Simulation summary

Q: What does a collision-limit estimate on CCSD(T)//PBE0-D3(BJ) give for the gas-phase reaction InH2(NHtBu) → InH2 + NHtBu (remark: not checked against measurements)?
A: The log10(k∞,max/s⁻¹) at 200 °C is -14.7, the log10(k∞,max/s⁻¹) at 300 °C is -8.9 and the log10(k∞,max/s⁻¹) at 400 °C is -4.8.

Task: estimate the a collision-limit estimate on ωB97M(2)//PBE0-D3(BJ) result for the gas-phase reaction NbCl5(py) → NbCl5 + pyridine (py: pyridine) (remark: not checked against measurements).
Answer: log10(k∞,max/s⁻¹) at 200 °C 5.8, log10(k∞,max/s⁻¹) at 300 °C 8.0 and log10(k∞,max/s⁻¹) at 400 °C 9.6

Q: What does a collision-limit estimate on CCSD(T)//PBE0-D3(BJ) give for the gas-phase reaction SnMe3(OtBu) → SnMe2(OtBu) + Me (remark: not checked against measurements)?
A: The log10(k∞,max/s⁻¹) at 200 °C is -13.5, the log10(k∞,max/s⁻¹) at 300 °C is -7.9 and the log10(k∞,max/s⁻¹) at 400 °C is -4.0.

Q: What does a collision-limit estimate on CCSD(T)//PBE0-D3(BJ) give for the gas-phase reaction Mo(NMe2)4 → Mo(NMe2)3 + NMe2 (remark: not checked against measurements)?
A: The log10(k∞,max/s⁻¹) at 200 °C is -12.1, the log10(k∞,max/s⁻¹) at 300 °C is -6.4 and the log10(k∞,max/s⁻¹) at 400 °C is -2.4.

Q: What does a collision-limit estimate on CCSD(T)//PBE0-D3(BJ) give for the gas-phase reaction [GaH2(NH2)]2 → 2 GaH2(NH2) (remark: not checked against measurements)?
A: The log10(k∞,max/s⁻¹) at 200 °C is -1.9, the log10(k∞,max/s⁻¹) at 300 °C is 1.8 and the log10(k∞,max/s⁻¹) at 400 °C is 4.4.

Task: estimate the a collision-limit estimate on r²SCAN-D4//PBE0-D3(BJ) result for the gas-phase reaction Ti(MeCp)H3 → Ti(MeCp)H2 + H (remark: not checked against measurements).
Answer: log10(k∞,max/s⁻¹) at 200 °C -10.0, log10(k∞,max/s⁻¹) at 300 °C -5.2 and log10(k∞,max/s⁻¹) at 400 °C -1.8

Q: What does a collision-limit estimate on CCSD(T)//PBE0-D3(BJ) give for the gas-phase reaction InCl2(SH) → InCl2 + SH (remark: not checked against measurements)?
A: The log10(k∞,max/s⁻¹) at 200 °C is -14.5, the log10(k∞,max/s⁻¹) at 300 °C is -8.9 and the log10(k∞,max/s⁻¹) at 400 °C is -5.0.

Q: What does a collision-limit estimate on r²SCAN-D4//PBE0-D3(BJ) give for the gas-phase reaction Ni(vtms)(CO)3 → Ni(CO)3 + SiMe3(vinyl) (vtms: vinyltrimethylsilane) (remark: not checked against measurements)?
A: The log10(k∞,max/s⁻¹) at 200 °C is 8.7, the log10(k∞,max/s⁻¹) at 300 °C is 10.5 and the log10(k∞,max/s⁻¹) at 400 °C is 11.8.